Crystal & Case & Functional & Remark & Result \\
\hline
(2×2)-O/Ru(0001) (0.25 ML, hcp hollow) & I atom (bonded to Ti, and to 3 Ru of the surface; one of 2 alike) of intact adsorbed TiI4, surface concentration Γ = 0.99 nm⁻² & RPBE ΔSCF on r2SCAN+rVV10 geometries & its lab check passed, but had no case like this; partly dissociated, with a bond stretched by over 18%; at best metastable, as a reacted form is lower; a bond of the surface opens & binding energy of the I 3d5/2 photoemission line (zero at the Fermi level, calibrated using one measured line) 619.99 eV \\
amorphous Al2O3 with 7.2 OH per nm² & I atom (in a molecule with no bond to the surface; accepting 2 H bonds from O) of intact adsorbed SiH2I2, coverage 0.90 per nm² & PBEsol ΔSCF on r2SCAN+rVV10 geometries & its lab check passed, but had no case like this; one small patch, and a learned potential made the glass; the surface is metastable, as it has a lower form; partly dissociated, with a bond stretched by over 18%; a bond of the surface opens & I 3d5/2 binding energy (referenced to the vacuum level of the adsorbate-free surface, calibrated to one measured line) 623.76 eV \\
Si(100)-(2×1), with one Cl on each dimer atom & I atom (in H2ISi; bonded to Si) of reacted SiH2I2 (split into ClH2ISi (with Cl from the slab, with no bond to the surface) and I (on Si)), coverage 0.85 per nm² & r2SCAN ΔSCF on r2SCAN+rVV10 geometries & its lab check passed, but had no case like this; other products may be lower & I 3d5/2 binding energy (referenced to the vacuum level of the adsorbate-free surface, calibrated to one measured line) 625.90 eV \\